DFT results

Within LDA, MnK2Br4 (I4/mmm) (remark: not the ground state; doubtful: it includes the strain energy of another functional's geometry) is found to have a ΔHf of -1.4 eV atom⁻¹.
Within PBEsol, PbVO2 (R-3m) (spins up-up-down-down) (remark: doubtful) is found to have an energy relative to the ferromagnetically initialized solution of 71.73 meV per V atom.